At the DFT-r2SCAN level, orthorhombic SrZnC₂N₄ (space group Cmcm) shows a density of 3.38 g cm⁻³, an E_compound − E_competing phases of -4 meV per atom and a cohesive energy of the solid of 5.28 eV/atom.